{"compound": "CaZn2", "space_group": "Imma", "method": "r2SCAN0", "K_0 [GPa]": 47}